DFT results

PBEsol+DMFT predicts that V5Te4 (No. 87) (pressurized to 6 GPa) has a calculated band gap of 0.00 eV.
SevenNet-l3i5 (machine-learned potential) gives Pt5SnSb (No. 123) (pressurized to 6 GPa) a volume of 17.6 Å³ per atom.
vdW-DF-C09 gives Cu4AsN7 (No. 146) a density of states within about 0.4 eV of the Fermi level of 0.285 states/eV per atom.
PBEsol gives NbMnFe (No. 74) (uniaxially strained by +1% along [100]) a density of states within about 0.2 eV of the Fermi level of 1.289 states/eV per atom, an energy relative to the unstrained cell of 1.118 meV/atom and a uniaxial stress, positive in tension of 2.917 GPa.
GW (G0W0 from r2SCAN) gives Cs2TlPO4 (No. 44) an onset of strong absorption (10 per μm) of 5.616 eV, a reflectance at 589 nm of 7.367 %, a refractive index at 589 nm of 1.745, an extinction coefficient at 589 nm of 0.000, a refractive index at 193 nm of 1.931 and an extinction coefficient at 193 nm of 0.393.
r2SCAN gives Mg4La4N4SO3 (No. 8) ((001)-plane biaxial strain: +4.5%, cell clamped out of plane) a calculated band gap of 1.17 eV.
PBEsol predicts that Cu2ZnGeSTe3 (No. 8) ((001) biaxial strain, ε = +2.4%) has a calculated band gap of 0.00 eV.
AM05 gives SrRu2Se6 (No. 162) a density of states within about 0.2 eV of the Fermi level of 0.369 states/eV per atom.
PBEsol gives Nb5WCo4 (No. 123) a volume of 14.3 Å³ per atom.
PET-MAD-S 1.6 (machine-learned potential) gives CdSnSTe (P4/mmm) a shear modulus (Hill average) of 26.92 GPa, a Young's modulus (Hill average) of 69.10 GPa, an elastic constant C11 of 75.00 GPa, an elastic constant C12 of 44.56 GPa, an elastic constant C13 of 27.67 GPa and an elastic constant C33 of 135.4 GPa.
r2SCAN predicts that BaSc2S4O12 (No. 2) has a formation energy of -2.30 eV per atom.
DD-r2SCANH gives C10H8N2 (No. 14) a calculated smallest direct gap of 5.642 eV.